Computed values

Task: estimate the HSE06 result for CaNb2O6 in C2/m.
Answer: calculated band gap 5.27 eV

Q: What does PBEsol give for Na3PuO4 in Fmmm (+3.6% biaxial strain in the (001) plane)?
A: The strain normal to the (001) plane is -1.788 %.

Task: estimate the LDA result for an ultrathin sheet of Hg<sub>3</sub>Ga<sub>3</sub>Se<sub>4</sub>Te<sub>2</sub> (remark: doubtful).
Answer: work function 5.24 eV

Task: estimate the MVS result for copper(II) oxide in R3m, rhombohedral.
Answer: calculated band gap 0.00 eV

Q: What does AM05 give for FeNi<sub>5</sub> in P4/mmm, tetragonal (+3% equibiaxial strain in (001))?
A: The magnetic moment is 0.95 μB/atom.

Task: estimate the PBEsol result for Y2Ag6Al in C2/m.
Answer: volume 19.6 Å³/atom

Task: estimate the MACE-MPA-0 (machine-learned potential) result for AlB<sub>3</sub>NP<sub>3</sub> in Pm, monoclinic.
Answer: bulk modulus 140 GPa

Q: What does PBEsol give for RbPtF<sub>6</sub> in R-3m, rhombohedral?
A: The volume is 16.4 Å³/atom.

Q: What does HSE06 give for MgCdZnHgTe<sub>4</sub> in Pmm2, orthorhombic (ε = +2% along [010], all other strain components zero)?
A: The calculated smallest direct gap is 1.394 eV.

Task: estimate the LDA result for ordered Si<sub>0.5</sub>Sn<sub>0.5</sub> in P3m1, trigonal.
Answer: bulk modulus 66 GPa

Task: estimate the HSE06 result for Sr<sub>4</sub>Mg<sub>4</sub>SnPb<sub>3</sub> in Pm, monoclinic (remark: doubtful: it includes the strain energy of another functional's geometry).
Answer: formation energy -0.58 eV/atom

Task: estimate the SOGGA11 result for ZnHg<sub>2</sub>S<sub>2</sub>Se in Cmc2<sub>1</sub>, orthorhombic.
Answer: volume 27.2 Å³/atom

Task: estimate the r2SCAN+SOC result for Ta<sub>4</sub>C<sub>3</sub>P in R-3m, rhombohedral.
Answer: calculated band gap 0.00 eV

Q: What does SevenNet-0 (machine-learned potential) give for RbSnBi in P6<sub>3</sub>mc, hexagonal?
A: The bulk modulus is 11 GPa.

Task: estimate the PBEsol result for Na<sub>2</sub>HgMnCl<sub>6</sub> in R3, rhombohedral (alternating spin-up and spin-down (10-11) planes).
Answer: magnetic moment 0.00 μB/atom

Q: What does r2SCAN give for TiTa<sub>4</sub>Cr<sub>5</sub> in P4/mmm, tetragonal?
A: The calculated band gap is 0.00 eV.

Q: What does PBEsol give for CoIr<sub>3</sub> in I4/mmm, tetragonal?
A: The calculated band gap is 0.00 eV.

Task: estimate the r2SCAN+rVV10 result for GeH4 in P212121.
Answer: density 2.056 g/cm³, mean distance to the nearest neighbour 1.523 Å and shortest distance from Ge to another atom 1.522 Å

Task: estimate the MACE-MPA-0 (machine-learned potential) result for Mg<sub>3</sub>Ni<sub>2</sub>In<sub>2</sub> in R-3m, rhombohedral.
Answer: shear modulus (Hill average) 27.38 GPa, Young's modulus (Hill average) 71.12 GPa, elastic constant C11 119.0 GPa, elastic constant C12 71.55 GPa, elastic constant C13 21.49 GPa and elastic constant C33 86.93 GPa

Q: What does r2SCAN give for Ac2HfN2S2 in I4/mmm (+3% uniaxial strain along [001])?
A: The electron effective mass is 0.42 m_e.

Task: estimate the r2SCAN result for YScNb3C4 in Cm (+1.2% biaxial strain in the (001) plane).
Answer: density of states within about 0.2 eV of the Fermi level 0.331 states/eV per atom, energy relative to the unstrained cell 5.259 meV/atom and mean in-plane stress, positive in tension 5.041 GPa

Task: estimate the PBEsol result for Ag9Li in Pmmm.
Answer: lowest optical phonon at the zone centre (negative if imaginary) 25.31 cm⁻¹

Q: What does HISS give for YNi<sub>4</sub>Ga<sub>2</sub>Al in R-3m, rhombohedral?
A: The volume is 14.1 Å³/atom.

Task: estimate the HSE12 result for Pb4Sn3S7 in Imm2.
Answer: calculated band gap 0.36 eV

Q: What does mBEEF give for SrTaSb<sub>2</sub> in R-3m, rhombohedral?
A: The volume is 27.5 Å³/atom.

Q: What does PBEsol give for Cd<sub>5</sub>ZnSe<sub>4</sub>Te<sub>2</sub> in P3m1, trigonal?
A: The bulk modulus is 48 GPa.

Q: What does CHGNet 0.3.0 (machine-learned potential) give for LaPdSi<sub>2</sub> in Cmcm, orthorhombic (+1.5% equibiaxial strain in (001))?
A: The energy relative to the unstrained cell is 2.534 meV/atom and the mean in-plane stress, positive in tension is 1.363 GPa.

Q: What does HSE06 give for HfPb in Cmcm, orthorhombic?
A: The volume is 23.5 Å³/atom.

Task: estimate the PBEsol result for Mn<sub>3</sub>Co<sub>2</sub>PtCu<sub>2</sub> in Fmm2, orthorhombic (remark: doubtful).
Answer: formation energy 0.06 eV/atom

Q: What does HSEsol give for Pd<sub>2</sub>P in Cmc2<sub>1</sub>, orthorhombic?
A: The volume is 14.0 Å³/atom.

Task: estimate the MACE-MPA-0 (machine-learned potential) result for MnFe<sub>3</sub>CoNi<sub>3</sub> in Imm2, orthorhombic (remark: without LO-TO splitting).
Answer: highest zone-center phonon 248 cm-1

Q: What does rev-vdW-DF2 give for Mg<sub>2</sub>Ta<sub>2</sub>O<sub>7</sub> in C2/m, monoclinic?
A: The electron effective mass is 1.76 m_e.